First-principles data

A-La$_{2}$O$_{3}$, complex of a Si dopant on a La site and an O monovacancy, charge 0, spin 1/2, on the O site with 4 La at a mean 2.39 Å, about Cs symmetry, nucleus: La with 7 O at 2.36 to 2.77 Å, 3.99 Å from the atom with the most spin, mean of 2 alike | HSE06 (remark: hardly checked against measurements for such a metal; this charge is never the stable one; the orbital term is left out, and may be large; the isotropic part lacks core polarization) | lanthanum-139 principal hyperfine constant closest to zero: 6.41 MHz | intermediate-magnitude principal value of the ¹³⁹La hyperfine tensor: 6.74 MHz | principal ¹³⁹La hyperfine coupling of largest magnitude: 7.29 MHz